Computed values

TaGe2 (tantalum digermanide) in I4/mmm, tetragonal, +3% uniaxial strain along [100] / rev-vdW-DF2 / lowest optical phonon at the zone centre (negative if imaginary): 145.4 cm⁻¹
GeHf2O8Sn in Immm, orthorhombic, +2.4% uniaxial strain along [100] / PBEsol / lowest optical phonon at the zone centre (negative if imaginary): 33.93 cm⁻¹ / mean electronic relative permittivity: 4.685 / long-wavelength refractive index (mean over directions): 2.164
ordered Mg0.5Zn0.5O in Pmn21, orthorhombic, -1% uniaxial strain along [010] / revPBE+D3 / lowest optical phonon at the zone centre (negative if imaginary): 91.79 cm⁻¹
ordered Ge0.5Si0.5O2 in Cmmm, orthorhombic / PBE / lowest optical phonon at the zone centre (negative if imaginary): 184.9 cm⁻¹ / mean electronic relative permittivity: 3.942
AsB2N in P-4m2, tetragonal, -0.5% biaxial strain in the (110) plane / MACE-MPA-0+D3(BJ) (machine-learned potential) (remark: doubtful: it relaxed to a cell whose proportions differ from the given one's by over 8%) / lowest optical phonon at the zone centre (negative if imaginary): 309.5 cm⁻¹
GeO6PbSi in P2, monoclinic / SevenNet-l3i5 (machine-learned potential) / lowest optical phonon at the zone centre (negative if imaginary): -108.5 cm⁻¹
Cl12Cs3Pt2Rb in P-4m2, tetragonal, +6.75% shear strain between [001] and [100] / PBE / lowest optical phonon at the zone centre (negative if imaginary): 28.03 cm⁻¹ / mean electronic relative permittivity: 2.950 / long-wavelength refractive index (mean over directions): 1.718
Sr2ScNbO6 in Pmm2 / PBEsol / lowest optical phonon at the zone centre (negative if imaginary): -106.8 cm⁻¹
LuRbSe2 in R-3m, rhombohedral, +1.5% uniaxial strain along [0001] / PBE / lowest optical phonon at the zone centre (negative if imaginary): 59.92 cm⁻¹
Cu3Al3N2F6 in P-4m2 / PET-MAD-S 1.6 (machine-learned potential) / lowest optical phonon at the zone centre (negative if imaginary): 10.68 cm⁻¹
HgMg3S2Se2 in P3m1, trigonal / PBEsol / lowest optical phonon at the zone centre (negative if imaginary): 28.28 cm⁻¹
As3BGaIn in P3m1, trigonal / PET-OMAD-S (machine-learned potential) / lowest optical phonon at the zone centre (negative if imaginary): 36.43 cm⁻¹
AlInLaN3 in P3m1, trigonal / PET-MAD-S 1.6 (machine-learned potential) / lowest optical phonon at the zone centre (negative if imaginary): 79.87 cm⁻¹
Al2CS in R3m, rhombohedral, +1% uniaxial strain along [1-100], other dimensions held / PBEsol / lowest optical phonon at the zone centre (negative if imaginary): 143.4 cm⁻¹
WSTe in R3m, +1% biaxial strain in the (0001) plane / PET-OMat-S+D3(BJ) (machine-learned potential) / lowest optical phonon at the zone centre (negative if imaginary): 152.3 cm⁻¹
TaTe4 in P4/mcc, -2.4% biaxial strain in the (001) plane / PBEsol (remark: doubtful) / lowest optical phonon at the zone centre (negative if imaginary): -90.70 cm⁻¹